Calculated properties

Calculations on neutral V(C) in Sc4CNO2 in I4/mmm (40-atom cell, from the pure elements) with SevenNet-l3i5 (machine-learned potential) yield a formation energy of 2.23 eV. With r2SCAN+SOC, we obtain for neutral Ru(Sc) in ScTaRuIr in F-43m (32-atom cell, from the pure elements) a formation energy of 1.58 eV. With AM05, we obtain for neutral V(Cl) in Li3ClI2 in Imm2 (30-atom cell, from the pure elements) (remark: doubtful: it includes the strain energy of another functional's geometry) a formation energy of 4.46 eV. Calculations on neutral V(Se) (site 3 of 8) in In6SSe8 in Cm (45-atom cell, from the pure elements) with DFT-LDA (remark: doubtful: it includes the strain energy of another functional's geometry) yield a formation energy of 1.33 eV. Calculations on neutral V(Hf) (site 1 of 2) in Hf4Ta2Al3C3 in C2/c (24-atom cell, from the pure elements) with r2SCAN meta-GGA yield a formation energy of 4.91 eV. With SCAN+rVV10, we obtain for neutral V(Se) (site 8 of 8) in ordered In0.375Ga0.625Se in P3m1 (64-atom cell, from the pure elements) (remark: doubtful: it includes the strain energy of another functional's geometry) a formation energy of 2.14 eV. With GGA-PBEsol, we obtain for neutral V(Ru) (site 2 of 5) in CrRu5 in Cm (36-atom cell, Cr-rich) a formation energy of 2.93 eV. With rSCAN, we obtain for neutral V(Sc) (site 1 of 4) in ordered Sc0.625Al0.375N in P4mm (32-atom cell, from the pure elements) (remark: doubtful: it includes the strain energy of another functional's geometry) a formation energy of 9.75 eV.